Relaxed structures from a DFT study of interstitial O near the interface of amorphous HfO2 on amorphous InGaZnO4

They can include metastable forms and reference structures, such as a clean host or a free molecule. Learned potentials proposed many of the starting structures, and made any amorphous part.

A periodic cell (Ga40Hf80In40O321Zn40, charge -1, net moment 1 μB), relaxed in HSE06:
521
Lattice="11 11 0 -11 11 0 0 0 26.3517" pbc="T T T"
O -4.966 8.38 0.101
O 6.053 8.408 0.139
O -3.131 11.881 0.069
O 7.875 12.073 0.052
In -9.319 9.322 0.227
In 1.727 9.302 0.262
O 4.317 5.724 0.363
O 4.344 16.745 0.4
O -5.853 11.092 0.473
O 5.192 11.065 0.478
O -7.578 8.303 0.627
Ga 0.827 4.296 0.721
O 3.44 8.267 0.664
In -1.446 2.087 0.905
O -0.628 5.572 0.868
In -1.512 13.083 0.872
Ga 1.053 15.25 0.865
Zn -5.765 13.03 1.011
Zn 5.249 13.007 1.017
O 0.204 7.934 1.124
O -0.191 16.635 1.086
O 0.167 19.042 1.075
O 7.642 9.778 1.545
Zn 6.933 7.369 1.582
Zn -4.019 7.505 1.613
O -3.334 9.695 1.552
O -3.822 5.414 1.687
O -3.98 16.322 1.669
Ga -2.068 16.399 1.667
In 4.881 9.532 1.821
In -6.197 9.552 1.797
In -1.308 20.499 1.831
In -1.285 9.486 1.871
O -10.253 10.323 1.87
O 0.744 10.271 1.867
In -9.099 12.036 1.916
O 0.745 2.817 1.988
O 1.835 5.337 1.968
In 1.914 12.01 1.975
Zn -3.744 11.53 2.075
Zn 7.279 11.574 2.111
O 0.893 13.829 2.146
Ga -2.005 5.485 2.223
In 3.635 6.571 2.16
O -7.353 13.151 2.222
O 2.025 16.276 2.173
In 3.658 17.582 2.202
O -2.203 18.275 2.181
O -2.208 7.407 2.329
O 3.703 13.1 2.259
O -4.373 13.372 2.374
O 6.63 13.393 2.393
Ga 0.666 17.733 2.434
Ga 0.655 6.737 2.476
O -1.713 14.731 2.494
O -1.767 3.655 2.631
O -1.77 11.909 2.68
O 9.25 11.887 2.679
O -5.656 7.741 2.771
O 5.331 7.698 2.78
O 3.221 10.389 2.831
O -7.787 10.454 2.833
Zn 2.932 3.767 2.924
Zn 6.22 15.184 2.922
Zn 3.004 14.698 3.047
Zn -4.826 15.163 2.967
O 2.01 18.849 3.005
O 1.992 7.79 3.123
O -5.146 10.8 3.401
O 5.873 10.792 3.427
O 4.473 4.875 3.491
Ga -9.354 9.599 3.533
O -0.53 5.901 3.638
Ga 1.653 9.577 3.589
O 4.576 15.881 3.55
Zn -6.74 11.922 3.712
Zn 4.27 11.864 3.734
In 0.088 3.819 3.793
Zn -2.777 13.514 3.756
In 0.121 14.984 3.809
O -0.73 9.274 3.934
Zn 8.189 13.431 3.872
O -0.316 17.039 3.853
O -0.77 20.244 3.884
O 1.229 11.539 4.114
O -9.793 11.607 4.109
In -1.863 18.445 4.431
O -3.345 5.945 4.542
In -1.906 7.572 4.524
O 1.966 3.991 4.606
In 10.186 11.296 4.579
In -0.809 11.367 4.582
O -3.396 16.945 4.57
In -5.231 7.118 4.721
In 5.785 7.126 4.742
O 2.008 14.9 4.73
O 7.295 8.57 4.941
Ga -4.159 10.331 4.853
Ga 6.87 10.302 4.868
O 3.684 6.817 5.005
O -3.75 8.59 4.993
O -4.181 14.227 5.016
O 3.657 17.838 4.957
O -0.816 13.681 5.136
O 6.816 14.223 5.083
O -0.825 2.629 5.193
O -2.809 11.588 5.258
O 8.189 11.609 5.254
O -8.965 9.411 5.397
O 3.771 12.608 5.427
O -7.248 12.688 5.404
O 2.047 9.387 5.453
In 3.606 4.814 5.572
In 3.612 15.854 5.593
Ga -3.754 4.79 5.911
Ga -3.759 15.767 5.916
Zn -5.537 13.123 6.041
Ga -8.024 8.023 6.133
In -8.99 11.596 6.073
In 2.018 11.598 6.095
Zn 5.453 13.116 6.064
Ga 3.004 8 6.178
O -5.371 5.601 6.332
O -5.027 11.057 6.328
O -5.393 16.533 6.349
O 6.01 11.028 6.354
O -1.09 7.482 6.464
O -0.044 10.74 6.494
O -1.15 18.496 6.464
O -0.05 21.711 6.495
O -6.284 8.464 6.746
Zn 0.375 8.784 6.749
Zn 0.331 19.756 6.729
O 4.746 8.456 6.766
Ga -0.376 3.029 6.934
Ga -0.359 14.044 6.894
Ga -3.25 11.948 7.075
Ga 7.738 11.942 7.091
O 0.051 4.739 7.445
O -2.687 4.888 7.418
O 1.802 7.419 7.421
O 0.049 15.748 7.44
O -2.688 15.874 7.419
O 1.786 18.429 7.383
Ga -6.141 10.137 7.472
Ga 4.871 10.131 7.492
O 0.989 1.899 7.591
O 3.25 4.491 7.593
Ga -1.248 6.076 7.588
O 0.997 12.918 7.587
O 3.274 15.525 7.61
Ga -1.258 17.083 7.572
Zn 5.553 6.928 7.726
Zn -5.464 6.968 7.736
O -7.886 10.699 7.691
O 3.128 10.698 7.709
O -4.514 13.221 7.698
O -1.795 13.154 7.737
O 6.468 13.209 7.723
O -1.813 2.149 7.769
Zn 1.716 5.601 8.113
O -2.549 10.59 8.101
O 8.45 10.586 8.114
Zn 1.711 16.613 8.099
In -0.608 11.386 8.426
In 10.394 11.368 8.431
O -3.83 7.289 8.703
O 7.173 7.275 8.704
O 0.575 9.533 8.834
O 0.577 20.527 8.845
In -3.2 3.44 8.926
In -3.182 14.429 8.924
O -5.273 10.399 9.044
Zn 2.034 2.261 9.138
O 5.729 10.402 9.071
Zn 2.026 13.27 9.149
Ga -8.647 9.99 9.247
Ga 4.197 4.525 9.26
O 4.509 6.416 9.275
O -0.765 6.661 9.331
In -3.455 9.195 9.276
In 7.547 9.18 9.278
Ga 2.352 9.988 9.255
Ga 4.189 15.542 9.279
O 4.503 17.441 9.285
O -0.762 17.654 9.327
Zn -5.485 12.384 9.438
Zn 5.501 12.399 9.452
O -7.059 13.675 9.537
O 3.928 13.689 9.557
O -7.389 8.905 10.014
O 3.619 8.891 9.984
O -4.894 15.464 10.016
O 6.099 15.481 10.009
O 2.385 5.408 10.127
Ga -0.116 8.322 10.057
O 2.381 16.409 10.133
Ga -0.119 19.314 10.062
O -8.848 11.469 10.266
O 2.147 11.467 10.274
O -3.814 12.945 10.287
O 7.178 12.959 10.298
O -0.903 0.912 10.393
O -0.91 11.907 10.388
In 6.325 6.584 10.55
Ga 3.147 7.138 10.544
O -2.006 3.964 10.611
In -4.681 6.599 10.553
O -1.735 9.013 10.604
O -2.007 14.95 10.623
Ga 3.141 18.142 10.556
O -1.738 20.008 10.608
Ga -1.39 5.688 10.784
Ga -1.394 16.679 10.774
O 1.369 2.758 10.93
O 1.358 13.757 10.941
O 1.376 7.912 11.067
O -4.527 8.778 11.091
O 6.463 8.772 11.092
Ga -6.095 9.848 11.087
Ga 4.9 9.858 11.062
O 1.369 18.9 11.077
O -5.96 11.672 11.291
O 5.031 11.683 11.3
In -2.659 11.684 11.385
In 8.337 11.679 11.367
Zn -10.347 11.63 11.549
Zn 0.641 11.634 11.546
In -7.613 12.845 11.548
Ga 1.703 4.406 11.635
O -2.835 6.437 11.616
In 3.374 12.849 11.567
Ga 1.683 15.411 11.642
O -2.834 17.428 11.607
Zn -4.221 14.366 11.69
Zn 6.777 14.372 11.694
O -0.014 5.204 11.901
O -6.464 6.747 11.886
O 4.544 6.735 11.884
O -0.033 16.211 11.916
O 3.504 3.917 12.132
O 3.474 14.921 12.157
In -1.14 3.257 12.472
In -2.416 8.459 12.542
In -1.164 14.269 12.507
In -2.432 19.449 12.544
O 0.288 9.98 12.573
O 0.296 20.976 12.569
O 4.184 9.43 12.728
O -6.759 9.435 12.776
Ga 4.463 5.218 12.892
Ga 1.043 8.35 12.948
O -3.072 13.184 12.906
O 7.942 13.189 12.89
Ga 4.456 16.224 12.882
O -2.888 10.522 13.032
O 8.121 10.524 13.02
Ga 1.038 19.344 12.956
O 6.184 15.552 13.145
O -0.199 1.6 13.192
O -0.227 12.59 13.187
O -4.815 15.523 13.178
O -0.615 7.497 13.342
O -8.337 12.047 13.312
O 2.648 12.048 13.334
O 2.001 6.727 13.44
Zn 5.477 8.237 13.39
O 1.98 17.716 13.45
O -0.627 18.507 13.371
Zn -5.479 8.261 13.466
O 1.201 3.949 13.581
O 1.149 14.941 13.589
Zn -3.24 5.816 13.704
Zn -3.259 16.811 13.739
O 7.183 7.625 13.783
O -3.771 7.653 13.83
Zn 10.279 10.758 13.942
O -1.602 4.628 13.988
Zn -0.716 10.755 13.962
O -1.643 15.634 14.025
Hf 0.228 5.746 14.119
Zn 3.281 10.334 14.134
Zn -7.703 10.357 14.137
Hf 0.203 16.746 14.137
Hf 1.469 2.155 14.461
Hf 1.423 13.145 14.462
Hf 7.445 12.02 14.627
O 4.245 5.521 14.716
O 1.826 8.881 14.74
Hf -3.553 11.992 14.655
O 4.245 16.537 14.704
O 1.877 19.89 14.722
O -5.32 13.264 15.105
O 5.667 13.327 15.069
Hf 2.978 7.163 15.245
O 4.678 8.252 15.227
Hf 2.982 18.157 15.248
O -6.28 8.213 15.307
O -2.001 10.937 15.411
O 8.989 10.937 15.398
Hf -5.342 15.243 15.397
Hf 5.675 15.288 15.401
O -10.302 11.356 15.502
O 0.683 11.356 15.533
O -3.643 5.23 15.663
O 6.066 10.923 15.663
O -2.555 13.394 15.742
O 8.467 13.4 15.714
O -3.696 16.256 15.746
O 1.647 5.688 15.817
O -4.873 10.846 15.754
O 2.858 13.651 15.846
O 1.629 16.687 15.812
O 0.144 2.83 15.922
O -0.789 6.043 15.905
O -8.082 13.642 15.851
O 0.092 13.84 15.922
O -0.815 17.029 15.936
O 3.393 10.746 16.048
O -7.611 10.768 16.051
Hf -1.807 4.313 16.198
Hf -1.826 15.297 16.252
Hf 4.5 12.329 16.5
Hf -0.958 1.215 16.563
Hf -0.972 12.203 16.615
Hf -6.432 12.279 16.575
O 7.543 8.411 16.654
Hf 5.765 9.136 16.677
Hf 1.295 9.749 16.704
Hf -9.645 9.777 16.682
Hf -5.157 9.031 16.758
O -3.477 8.063 16.92
O -0.158 19.32 17.033
O 2.413 7.881 17.12
O -0.185 8.273 17.132
O 2.417 18.874 17.119
O -5.621 15.26 17.333
O 5.39 15.312 17.335
Hf 0.611 6.423 17.441
Hf 0.605 17.461 17.425
Hf 1.801 3.37 17.482
Hf 1.717 14.366 17.483
O -0.1 4.352 17.644
O -0.179 15.314 17.703
O 5.125 7.442 17.799
O -0.546 10.607 17.828
O 10.487 10.645 17.792
O -5.902 7.422 17.912
Hf -1.978 19.918 17.895
O -2.687 4.644 17.956
O 5.8 12.499 18.023
O -2.738 15.614 18.02
Hf -1.956 8.759 18.135
O -5.08 12.481 18.098
Hf -4.362 17.071 18.073
Hf -4.27 6.108 18.172
O -1.635 2.018 18.29
O -8.724 10.281 18.34
O 2.253 10.271 18.329
O -1.7 12.993 18.327
O -7.485 13.259 18.267
O 3.433 13.334 18.268
O 2.109 5.172 18.545
O -5.898 9.925 18.508
O 5.099 9.932 18.503
O 7.976 10.521 18.545
O 2.066 16.172 18.541
O 1.074 1.993 18.642
O -3.049 10.387 18.571
O 1.007 12.903 18.556
O -2.893 18.29 18.888
Hf -7.473 8.502 19.015
Hf 3.524 8.539 18.981
O -2.892 7.19 19.195
Hf -5.696 14.229 19.217
Hf 5.178 14.234 19.154
O -0.404 17.178 19.226
Hf -1.16 3.8 19.303
O -0.432 6.117 19.31
Hf -1.278 14.827 19.37
Hf 9.64 11.445 19.633
O -5.249 16.365 19.624
O -5.187 5.291 19.703
O 1.636 7.779 19.653
Hf -4.705 11.161 19.736
Hf 6.278 11.272 19.731
Hf -1.356 11.444 19.652
Hf -8.409 11.865 19.67
Hf 2.512 11.856 19.671
O 1.65 18.8 19.665
O -1.047 19.94 19.856
O -1.046 8.924 19.977
O 6.804 13.51 20.157
O -4.037 13.82 20.245
Hf 1.353 5.781 20.364
O -6.342 12.317 20.397
O 4.516 12.287 20.357
Hf 1.321 16.782 20.372
O -2.378 4.77 20.535
O 4.222 7.612 20.604
O -7.981 9.949 20.599
O 2.965 9.933 20.59
O -10.472 11.19 20.559
O 0.49 11.165 20.596
Hf -1.752 18.005 20.579
O -1.289 2.203 20.746
O 0.438 4.025 20.706
O -6.771 7.587 20.654
O 0.407 15.036 20.714
O -2.252 16.002 20.699
O -1.296 13.219 20.767
O -6.854 14.834 20.779
O 4.133 14.836 20.795
Hf -1.759 6.682 20.902
O -2.926 11.173 20.924
O 8.071 11.197 20.915
Hf 0.77 9.122 21.02
Hf 0.787 20.16 21.016
O -5.02 9.867 21.422
O 5.952 9.945 21.404
O -8.69 12.98 21.386
O 2.222 12.998 21.38
Hf 4.585 5.741 21.535
Hf 4.618 16.72 21.608
Hf -3.509 3.551 21.73
O 0.142 7.019 21.732
O 7.847 7.86 21.723
O 0.076 18.058 21.684
O -3.115 7.796 21.849
Hf 0.406 2.208 21.85
Hf 0.345 13.257 21.934
Hf -3.37 14.724 21.931
O 2.5 5.927 21.979
O 2.483 16.945 21.979
Hf 4.153 9.24 22.234
O -4.594 16.308 22.156
O -4.529 5.206 22.273
Hf -6.839 9.223 22.256
Hf 4.088 13.325 22.315
Hf -6.825 13.353 22.332
Hf -3.1 9.736 22.373
Hf 7.869 9.805 22.369
O -0.935 20.648 22.438
O 2.055 8.691 22.579
O -0.928 9.525 22.554
O 2.047 19.685 22.553
O -6.93 11.236 22.834
O 4.017 11.218 22.836
O -2.077 5.617 22.858
O 6.124 13.437 22.872
O -4.771 13.496 22.949
O 4.995 7.386 23.042
O -5.943 7.382 23.085
O -2.324 2.878 23.226
O 4.144 4.29 23.213
O 4.103 15.283 23.211
O -2.142 13.732 23.299
O -2.478 16.265 23.307
O 0.596 0.783 23.427
Hf 1.516 6.972 23.449
Hf -3.867 17.794 23.416
Hf 1.449 17.974 23.45
O 0.376 3.353 23.508
O 0.614 11.788 23.467
Hf -3.775 6.702 23.557
O 0.451 14.367 23.61
O -2.475 11.042 23.995
O 8.478 11.074 24.005
O -3.743 8.727 24.088
O 7.022 8.862 24.051
O -2.036 18.575 24.136
Hf -1.324 4.385 24.315
O -7.749 13.108 24.287
O 3.244 13.083 24.287
Hf -0.627 21.356 24.334
Hf -0.575 10.372 24.366
O -7.067 9.271 24.473
O 3.938 9.265 24.501
Hf -3.582 12.817 24.516
Hf -1.295 15.274 24.545
O 0.079 6 24.569
O -4.876 11.224 24.558
O 6.088 11.357 24.592
Hf 7.282 13.011 24.574
O 0.018 16.986 24.559
O 2.946 6.348 24.669
O 2.894 17.366 24.677
O 0.62 19.641 24.841
O -5.142 5.833 24.871
O 0.628 8.609 24.898
Hf -6.877 11.233 24.868
Hf 4.109 11.228 24.873
O -4.962 16.989 24.928
Hf 1.17 2.006 24.988
Hf 1.22 13.025 25.047
Hf 3.904 4.334 25.176
Hf 4.012 15.354 25.18
O -2.529 6.355 25.259
Hf -6.47 7.423 25.3
Hf 4.589 7.427 25.307
O -2.803 3.634 25.547
O 5.549 14.072 25.749
O -2.765 14.292 25.706
Hf -3.719 9.94 25.795
Hf 7.25 10.047 25.799
O -5.537 14.139 25.794
O -0.225 0.744 25.875
O -0.306 3.282 25.925
Hf -0.847 7.234 25.858
O -1.692 9.194 25.885
O 9.271 9.292 25.938
O -0.238 11.761 25.904
Hf -0.904 18.234 25.863
O 2.187 3.659 25.986
O -8.637 11.383 26.104
O 2.372 11.367 26.144
O -0.176 14.287 26.09
O 2.333 14.62 26.056
O -2.223 16.718 26.067
Zn -4.145 4.856 26.231
Zn -4.194 15.68 26.182
